r2SCAN+rVV10 run on C14H15ClCuN2O7 in P-1 finished: depth of the opposite-spin VBM below the overall VBM = 0.03 eV, E_CBM(opposite spin) − E_CBM = 1.08 eV